Calculated properties

## SrIr2Ge2(1 0 0) in I4/mmm, 4.2 Å film
PBEsol results
E_vac − EF: 4.1 eV

## CuIn2AsTe2 in I-4m2
GAM results
remark: doubtful: it includes the strain energy of another functional's geometry
E_form: -0.1 eV/atom

## V2Cr3 in I4/mmm, neutral V-on-Cr antisite (14-fold site), 25-atom cell, V-rich
MACE-MPA-0 (machine-learned potential) results
E_form: -0.1 eV

## Mg3Rh2Zn4(1 0 0) in C2/m, 8.3 Å film
r2SCAN results
specific surface energy: 1.5 J m-2

## CoPtPdNi in I-4m2, (100) surface, 5.6 Å film
vdW-DF-cx results
calculated bandgap energy: 0.0 eV

## Al4AsP3 in Pm-3m
r2SCAN results
volume per atom: 17 Å³ per atom

## HfTaPt2Si2 in Pmn2_1
PET-OMAD-S (machine-learned potential) results
compression modulus: 207 GPa

## TaNbW2 in P4/mmm
r2SCAN results
a-axis length: 3.226 Å
c-axis lattice parameter: 6.453 Å
crystal density: 15.86 g/cm^3
avg. NN distance rNN: 2.793 Å
min. internuclear distance: 2.793 Å

## TlCNS in Pbcm, (010) surface, 16.7 Å film
HSE06 results
CBM depth below vacuum: 3.3 eV

## CoAu3Al6(11-20) in P3m1, 6.3 Å film
r2SCAN results
specific surface energy: 1.2 J m-2

## Ba2PbB6O12 in R-3
HSE06 results
calculated largest spacing between adjacent energy levels near the Fermi level: 5.372 eV
calculated HOMO-LUMO energy gap ΔEHL: 5.372 eV

## fergusonite YNbO4, Br-on-O substitution (Br_O) (4-fold site), 1 in 16
WC results
total spin magnetic moment of the cell: 1 Bohr magnetons
largest local magnetic moment (spin contribution): 0.508 Bohr magnetons

## Nb5Cr4Fe(1 1 0) in P4/mmm, 4.3 Å film
PET-OMat-S (machine-learned potential) results
specific surface energy: 2.2 J m-2

## In2Al6As7Sb in P3m1, Si-on-Al substitution (Si_Al) (site 1 of 6), 1 in 18
PBEsol results
calculated HOMO-LUMO energy gap ΔEHL: 0.000 eV

## Te2Se, neutral Se antisite on the Te site (Se_Te) (3-fold site) in a sheet, 48-atom cell
r2SCAN results
remark: doubtful
E_vac − E_VBM: 5.9 eV

## Nb2PdAl3 in P63/mmc, (10-10) surface, 4.5 Å film
PBEsol results
specific surface energy: 2.2 J m-2

## SrRuOsO6 in P312, S substituting for O, 16.7% S
r2SCAN results
remark: doubtful
a-axis length: 5.376 Å
c-axis lattice parameter: 5.424 Å
average of the 2 shortest interatomic distances from the doping site: 2.312 Å
per-atom volume change ΔV/V0: 8.015 %

## Ba2Ag(10-10) in P-3m1, 4.1 Å film
TM results
E_vac − EF: 2.4 eV

## SrScCuTe3 in Cmcm
PET-OMAD-S (machine-learned potential) results
compression modulus: 42 GPa

## BaSr5O6(0 1 0) in C2/m, 5.5 Å film
HSE06 results
calculated bandgap energy: 1.9 eV

## TiTaCo2Al4 in Pmm2, neutral Ti vacancy, 32-atom cell, from the pure elements
r2SCAN+rVV10 results
E_form: 3.7 eV

## TiAu4 in I4/m
PBEsol+DMFT results
largest persistent d-electron local moment in the paramagnet: 0.357 Bohr magnetons
max. instantaneous d moment: 1.686 Bohr magnetons
quasiparticle mass enhancement: 1.300

## AgIn2SbTe2(1 1 0) in Cmc2_1, 13.7 Å film
TM results
CBM depth below vacuum: 3.9 eV

## Zr2TiC3 in I4/mmm, W-on-Ti substitution (W_Ti), 1 in 5
PBEsol results
N(E) within ~0.4 eV of EF: 0.214 states/eV per atom